{"compound": "Rb4Ac3ScS8", "space_group": "R-3m", "method": "r2SCAN+rVV10", "calculated bandgap energy [eV]": 2.59}
{"compound": "CsTlO2", "space_group": "R-3m", "method": "r2SCAN meta-GGA", "elastic constant C11 [GPa]": 119, "elastic constant C12 [GPa]": 87.7, "elastic constant C13 [GPa]": 42.7, "elastic constant C33 [GPa]": 139, "elastic constant C44 [GPa]": 24.0, "elastic constant C14 [GPa]": -7.6}